Simulation summary

Y2InN3 (P-3m1) (on the lattice of Sc2InN3) was studied in HSEsol, where its calculated electronic band gap equals 2.0 eV.
Within DFT (PBE), CdCuO₂ (Pmc2₁) is found to have a net magnetization of 0.3 μB/atom.
CoRh (P6̄m2) was studied in MACE-MPA-0 (machine-learned potential), where its lowest zone-centre optic mode frequency (negative when imaginary) equals 157.1 cm^-1.
HfPt₃Se₈ (C2/m) was studied in PBE+D3(BJ), where its formation energy per atom equals -0.5 eV/atom.